crystal & space group & system & theory & remark & result \\
\hline
amorphous indium gallium zinc oxide with an atomic ratio of In:Ga:Zn = 2:2:1 & - & Zn atom (neighbours O at 1.90, 2.02, 2.07 and 2.11 Å; nearest metal In at 3.07 Å; 3.83 Å from the defect) at interstitial H (charge +1; as a hydroxyl; nearest metals Ga at 2.2 Å, Ga at 2.5 Å, Ga at 2.7 Å, In at 2.8 Å and Ga at 3.3 Å) & HSE06 on r2SCAN geometries & such values missed their lab check; a learned potential made the glass & ⁶⁷Zn quadrupole coupling C_Q (eQV_zz/h) 34.7 MHz; EFG asymmetry parameter η 0.51 \\
silicon (Si) & Fd$\bar{3}$m, cubic & ordered alloy with O substituting for 1 of 16 Si atoms, charge-neutral Si$_{15}$O supercell, space group Imm2, sheared along [11$\bar{2}$] on the (111) plane, all other stresses zero & RPBE & the cell distorts with no load, and only one orientation of that was followed & true stress in shear at 21% strain 6.12 GPa; true stress in shear at 24.5% strain 6.39 GPa; true stress in shear at 28% strain 6.47 GPa; true stress in shear at 31.5% strain 6.44 GPa; true stress in shear at 35% strain 5.78 GPa \\
β-Si3N4 & P63/m & S on N's site, on the N site with 3 Si neighbours at a mean 1.74 Å, net spin 1 μB at charge -2 and 0 μB at charge -3, in a metastable form at charge -2 & r²SCAN & it has rearranged away from the named sites; one charge is never the lowest (negative U); a lower electronic state was found; such energies were too low in their lab check & vertical emission energy for recombination of a conduction band electron with the defect in charge state -2 0.10 eV; optical ionization energy (vertical) for electron detrapping from charge -3 2.54 eV; vertical photoluminescence energy for hole capture at charge -3 2.45 eV; vertical optical ionization energy, hole to the valence band, initial charge state -2 4.89 eV \\
hexagonal lanthana & - & F-on-O substitution (FO), charge 0, spin 1/2, on the O site with 6 La at a mean 2.73 Å, about C3v symmetry, nucleus: La with 6 O at 2.33 to 2.79 Å and 1 F at 2.79 Å, 3.73 Å from the atom with the most spin, mean of 3 alike & PBEsol on HSE06 geometries & this charge is never the stable one; the defect's images may have set the spin's place & Voronoi atomic spin population ρ 0.053 electrons \\